DFT results

BLYP gives MAX-phase Ti2AlN an E_f of -1.26 eV atom⁻¹.
optB88-vdW predicts that AlIrAgCu in P3m1 has an E_f of -0.14 eV atom⁻¹.
PET-OMat-S (machine-learned potential) predicts that Nb2AlC MAX phase has an E_f of -0.53 eV atom⁻¹.
PBE predicts that rhombohedral TiMoC in R3m (remark: doubtful: it includes the strain energy of another functional's geometry) has an E_f of -0.45 eV atom⁻¹.